HfTeSe4 in P2/m, two-dimensional (2D) nanosheet, 2 ML | rVV10 (remark: doubtful) | mean electron mass 0.20 electron masses
CuSbF6 in Fm-3m, Sn substituting for Sb, 1 in 4 | r²SCAN | substitution energy -1.6 eV
Au3Ag3Al2 in P-62m, O_i (q = 0), 24-atom host supercell, chemical potentials taken from the elemental phases | HSE06 (remark: doubtful: it includes the strain energy of another functional's geometry) | defect formation energy -1.3 eV
ordered Hf0.8Ti0.2Zn in P4/mmm, (101)-oriented surface, thickness t = 12.6 Å | PET-OMat-S+D3(BJ) (machine-learned potential) | surface energy 2.3 J/m²